Simulation summary

With r²SCAN, we obtain for Ba2TiO4 (P21/c) an rms vibrational amplitude of barium along a single axis at T = 0 K of 0.039 Å, an rms vibrational amplitude of titanium along a single axis at T = 0 K of 0.040 Å and an rms vibrational amplitude of oxygen along a single axis at T = 0 K of 0.068 Å.

Calculations on hexagonal Ga2S3 (P61) (at 300 K) with r²SCAN yield a 50% quantile of the κ_L-weighted phonon frequency distribution for a 100 nm grain size of 52 cm⁻¹ and a 90% quantile of the κ_L-weighted phonon frequency distribution for a 100 nm grain size of 104 cm⁻¹.

Calculations on InGa2F9 (P321) (at 600 K) with r²SCAN yield a cutoff frequency for 50% of the phonon heat transport of 55 cm⁻¹ and a cutoff frequency for 90% of the phonon heat transport of 271 cm⁻¹.

With r2SCAN + SOC, we obtain for p-type transport in trisilver arsenate (C2/c) (remark: The undoped crystal's own electrons and holes change the coefficient by 10 μV/K or more up to 10¹⁹ per cm³ at 600 K and up to 10²⁰ at 900 K, and the second set's often at heavier doping and lower temperature too. Those values, of which some even have their sign reversed, hang on the gap, and on giving electrons and holes the same relaxation time. r2SCAN usually makes a gap too narrow. HSE06 gives these bands a gap of 1.28 eV) a (S²σ/τ)_max at T = 300 K of 10 ×10¹⁰ W/(m K² s), a (S²σ/τ)_max at T = 600 K of 17 ×10¹⁰ W/(m K² s) and a (S²σ/τ)_max at T = 900 K of 19 ×10¹⁰ W/(m K² s).